Within PET-OMat-S (machine-learned potential), the (010) surface of Ti2TaNb3 (P-1) (10.7 Å film) is found to have a specific surface energy of 2.01 J/m^2.
The (010) surface of Ti2WCu4Al (P21/m) (8.4 Å film) was studied in PET-OMat-S (machine-learned potential), where its specific surface energy equals 1.96 J/m^2.
Within LDA, the (100) surface of Zr6MoAg (C2/m) (11.6 Å film) (remark: doubtful: it includes the strain energy of another functional's geometry) is found to have a specific surface energy of 1.80 J/m^2.
Within PBEsol+D3(BJ), the (110) surface of SrCaAuN (Cmcm) (10.8 Å film) is found to have a specific surface energy of 1.68 J/m^2.